- ordered GaTe0.25Se0.5S0.25 [P3m1, #156], P3m1 site ordering, fraction of unlike pairs = 12%: PBE+D3(BJ) energy relative to the P3m1 order with 0% unlike pairs 0.439 meV/atom
- ordered GaTe0.5Se0.5 [P3m1, #156], P3m1 site ordering, fraction of unlike pairs = 17%: PBEsol+D3(BJ) (remark: doubtful: it includes the strain energy of another functional's geometry) energy relative to the P3m1 order with 0% unlike pairs -0.013 meV/atom